Simulation summary

vitreous MgSiO3, reaction Mg-O + NH3 → Mg-NH2 + H-O of one molecule with one Mg-O bond, at a representative 1.96 Å Mg–O bond, with the attacked Mg coordinated by 4 O, and the leaving O by 1 Si and 3 Mg at 90°, 95° and 156° to that bond / transition-state theory on r2SCAN+rVV10 (remark: not checked against measurements; a learned potential made the glass; other bonds change too; the attacked bond doesn't fully break; no tunnelling or back reaction) / lg A at 25 °C (prefactor A in s⁻¹, incl. ZPVE contribution): 14.5 / lg A at 400 °C (prefactor A in s⁻¹, incl. ZPVE contribution): 14.1 / lg A at 900 °C (prefactor A in s⁻¹, incl. ZPVE contribution): 14.0